Calculated properties

1. Si(CH3)2(OC(CF3)(CHC(CF3)(O))) adsorbed on the Ru(0001) surface: rev-vdW-DF2 (remark: this method missed its lab check) formation energy relative to CH4(g), SiH4(g), H2O(g), HF(g) and H2(g) 6.51 eV
2. amorphous InGaZnO4, Zn atom (with a share of the trapped electrons; neighbours O at 1.98, 2.01 and 2.08 Å; nearest metal In at 2.71 Å; 1.56 Å from the defect) at an O vacancy (charge 0; the missing O was bonded to 3 In and 1 Zn; nearest metals Zn at 1.6 Å, In at 2.0 Å, In at 2.3 Å, In at 2.5 Å and Zn at 3.0 Å): r²SCAN (remark: a learned potential made the glass) additional s electron count in the atom's sphere compared with its defect-free value 0.07
3. H3PO4(aq) + Zr(OH)3(OZrF3)(aq) → ZrF3(OP(O)(OH)2)(aq) + Zr(OH)4(aq), purely implicit solvation in pure water, undissociated molecules at 1 M: ωB97M-V/SMD//B3LYP-D4 (remark: checked against only a few measurements) change in Gibbs energy on reaction at 25 °C 1.6 kJ mol⁻¹, reaction electronic energy 8.8 kJ mol⁻¹
4. (100) face of silicon, 2×1 reconstructed and covered with one hydrogen per dimer atom, after gaining 0.8 HF units per square nanometer, recoil ejection of SiHF from the surface, center-of-mass impulse on SiHF along the outward normal, with its Si atom 1.34 Å below the highest atom and 2 Si-Si bonds to the substrate, cell area 1.18 nm², T = 0 K: r2SCAN molecular dynamics (remark: not checked against measurements) estimated asymptotic outward kinetic energy of SiHF for an initial recoil energy of 6.135 eV 0.09 eV, estimated asymptotic outward kinetic energy of SiHF for an initial recoil energy of 6.551 eV 0.78 eV
5. AlN(10-10), with one F on each top Al and one H on each top N, recoil ejection of NH from the surface, NH recoiling as a unit along the outward normal, bound to the surface by 3 N–Al bonds, its N initially 1.60 Å below the uppermost atom, 0.93 nm² supercell at 0 K: r²SCAN mean length of its N-Al bonds to the surface (before the kick) 1.88 Å, N-H bond length within the group (before the kick) 1.03 Å, net Bader (AIM) charge on the group in the pre-recoil state -1.58 e, pre-recoil Bader charge Q_B of the N that receives the kick -2.07 e, pre-recoil average Bader net charge of the aluminum atoms bonded to it 2.41 e
6. a-HfO2 (6.7 OH/nm²), reaction C5H13O2Si* + H2O → C5H14O3Si + H* at a full inhibitor layer of trimethoxy(propyl)silane (bound by Si(nPr)(OMe)3 + H* → SiC5H13O2* + CH4O; 2.5 per nm²), 1.19 nm² supercell: r2SCAN+rVV10 (remark: one patch of a glass that a learned potential made) length of the new H-O bond in the product 0.96 Å
7. rutile modification of TiO2, (110) film strained 25% of the way to the lattice of RhO2, space group Ima2: HSE06 on r2SCAN+rVV10 geometries (remark: not checked against measurements; its symmetry isn't settled) theoretical bandgap 3.39 eV
8. the gas-phase reaction Mo(N(CH3)2)4 + HOSiH2OSiH2OH → Mo(OSiH2OSiH2OH)(N(CH3)2)3 + HN(CH3)2, second reactant: a molecular model of a pair of neighbouring silanols; surface modeled: silica: ωB97M-V//ωB97X-D3(BJ) (remark: not checked against measurements) H(products) − H(reactants) at 298 K -58.4 kJ mol⁻¹, ΔG_rxn (100 °C, 1 bar) -49.8 kJ mol⁻¹, ΔG_rxn (200 °C, 1 bar) -47.5 kJ mol⁻¹, ΔG_rxn (300 °C, 1 bar) -45.1 kJ mol⁻¹, ΔG_rxn (400 °C, 1 bar) -42.6 kJ mol⁻¹
9. A-type La2O3, Ga hopping between interstitial positions, path: the lowest for long-range travel within one plane, charge +1: DD-r2SCAN (remark: not checked against measurements) diffusion energy barrier 1.81 eV
10. silanol-terminated SiO2(101) in the α-cristobalite structure, α_OH = 4.9 OH/nm² (single silanols only), reaction Ta-O-H* + HfCl4 → Ta-O-HfCl3* + HCl (next cycle's ligand exchange; following O-H* + TaCl5 → O-TaCl4* + HCl and then O-TaCl4* + H2O → O-TaCl3(OH)* + HCl and then O-TaCl3(OH)* + H2O → O-TaCl2(OH)2* + HCl and then O-TaCl2(OH)2* + H2O → O-TaCl(OH)3* + HCl and then O-TaCl(OH)3* + H2O → O-Ta(OH)4* + HCl; the grafted Ta is bonded to one O and one OH of the surface), 1.63 nm² surface cell: r2SCAN+rVV10 ZPE(TS) − ZPE(adsorbed state) -0.12 eV, ΔE_ZPE of the TS with respect to the separated reactants -0.09 eV, change in zero-point energy on adsorption, before reaction 0.03 eV, ΔZPE of reaction (separated reactants → separated products) -0.09 eV
11. interstitial H near the interface of nitrided SiO2 on 4H-SiC(11-20), distance to interface 1 = 5.5 Å, in a-SiO2, CN(O) = 1 at q = +1, CN(Si) = 1 at q = -1: HSE (remark: one site in one model; its depth differs with its charge) total spin magnetic moment (q = +1) 0.00 Bohr magnetons, distance from the H atom to its nearest bonded neighbor, O, in the +1 charge state 0.973 Å, IAO atomic charge of H for the defect in charge state +1 0.46 e
12. Au5Sr (P6/mmm, No. 191): PBEsol + Boltzmann transport (remark: the same calculation in r2SCAN missed its lab check) electron-phonon resistivity at 673 K along [100] 42.6 μΩ·cm, phonon-limited electrical resistivity along c at 673 K 16.1 μΩ·cm, average electrical resistivity over crystal directions at 673 K, phonon scattering only 27.5 μΩ·cm